At the PET-MAD-S 1.6 (machine-learned potential) level, a neutral La vacancy (VLa) (next to 6 Sb) in lanthanum bismuth antimonide (La$_{4}$BiSb$_{3}$) [Pm-3m] (32-atom supercell, elemental reference states) shows an E$_{form}$ of 5.41 eV.

At the r2SCAN+D3(BJ) level, a neutral S vacancy (site 3 of 4) in Mg6ZnS7 [R-3m] (42-atom cell, from the pure elements) (remark: doubtful: it includes the strain energy of another functional's geometry) shows an E$_{form}$ of 5.15 eV.

According to DFT (r2SCAN), a neutral N vacancy (VN) (next to 3 Si) in ZrSi$_{5}$N$_{8}$ [I-4] (28-atom supercell, elemental reference states) has an E$_{form}$ of 5.22 eV.

At the DFT-PBE level, a neutral Bi vacancy (VBi) in Zr$_{3}$Mo$_{3}$Bi$_{2}$ intermetallic [R32] (32-atom supercell, elemental reference states) shows an E$_{form}$ of 2.90 eV.

According to DFT-PBE, a neutral native Y interstitial (Y$_{i}$) in YNbO$_{4}$ (yttrium niobate) [P2/c] (24-atom supercell, elemental reference states) (remark: doubtful: it includes the strain energy of another functional's geometry) has an E$_{form}$ of 3.47 eV.

According to DFT-PBEsol, a neutral Ge-on-Si antisite in SiGe [Cmc21] (under +2.4% of biaxial strain in the (10-10) plane, 32-atom cell, Ge-rich) has an E$_{form}$ of 0.02 eV.

According to SevenNet-0 (machine-learned potential), a neutral Zn vacancy (VZn) (site 2 of 2) in Hg$_{2}$Zn$_{2}$S$_{3}$Se [P3m1] (32-atom supercell, elemental reference states) has an E$_{form}$ of 2.90 eV.

At the DFT-PBE level, neutral O in an interstitial position (O$_{i}$) in titanium tungsten nitride (TiWN) [P3m1] (27-atom supercell, elemental reference states) shows an E$_{form}$ of -1.59 eV.

At the PET-OMat-S (machine-learned potential) level, a neutral Nb vacancy (VNb) in Cr3Si-type triniobium aluminide (aluminum-rich, 32 atoms/cell) shows an E$_{form}$ of 2.09 eV.

According to PET-OMat-S (machine-learned potential), neutral Cu in an interstitial position (Cu$_{i}$) in silver tantalum sulfide (AgTaS$_{3}$) [Cmcm] (30-atom supercell, elemental reference states) has an E$_{form}$ of 0.60 eV.

At the SevenNet-l3i5 (machine-learned potential) level, a neutral Al vacancy (next to 3 Ru) in RuNiAl6 [P-6m2] (32-atom cell, from the pure elements) shows an E$_{form}$ of 1.27 eV.

According to DFT (LDA), a neutral B vacancy (VB) (site 4 of 5) in Al$_{3}$B$_{5}$N$_{8}$ [Cm] (32-atom supercell, elemental reference states) (remark: doubtful: it includes the strain energy of another functional's geometry) has an E$_{form}$ of 7.40 eV.

According to PET-MAD-S 1.6 (machine-learned potential), neutral Cu in an interstitial position (Cu$_{i}$) in ordered In$_{0.4}$Ga$_{0.6}$As [Cm] (30-atom supercell, elemental reference states) has an E$_{form}$ of 1.41 eV.

At the DFT (LDA) level, neutral O in an interstitial position (O$_{i}$) in ordered Sn$_{0.375}$Si$_{0.125}$Ge$_{0.5}$ [Cm] (biaxially strained by -0.5% in the (11-20) plane (ordered-cell indices), supercell of 32 atoms, chemical potentials of the pure elements) (remark: doubtful: it includes the strain energy of another functional's geometry) shows an E$_{form}$ of -3.10 eV.

At the DFT-PBE level, neutral O in an interstitial position (O$_{i}$) in 2Ha-tantalum diselenide (tantalum-rich, 24 atoms/cell) (remark: doubtful: it includes the strain energy of another functional's geometry) shows an E$_{form}$ of -1.04 eV.

According to DFT (r2SCAN), a neutral C vacancy (next to 6 Ta) in TiTaAlC [P-3m1] (32-atom cell, from the pure elements) (remark: doubtful: it includes the strain energy of another functional's geometry) has an E$_{form}$ of 2.72 eV.